Calculated properties

The etch step (*Si)GeCl3 + HCl(g) → *SiH + GeCl4(g) (HCl breaking the last Ge-Si back bond; once the site has reacted with 2 Cl2; Ge in place of the reacting Si atom) on Si(100)-(2×1) passivated with one Cl per dimer atom (two per dimer) (lateral cell area of 1.18 nm²) was studied in transition-state theory on rev-vdW-DF2//r2SCAN+rVV10 (remark: r2SCAN+rVV10 missed its lab check on barriers; includes the strain of a crowded layer), where its base-10 logarithm of the forward rate per unoccupied site in s⁻¹, from the gas at 1 Torr, 25 °C equals 2.3, its base-10 logarithm of the forward rate per unoccupied site in s⁻¹, from the gas at 1 Torr, 250 °C equals 3.1, its base-10 logarithm of the forward rate per unoccupied site in s⁻¹, from the gas at 1 Torr, 600 °C equals 3.6, its log10(k/s⁻¹) from an intermediate at 25 °C equals 1.5, its log10(k/s⁻¹) from an intermediate at 250 °C equals 5.4 and its log10(k/s⁻¹) from an intermediate at 600 °C equals 7.6.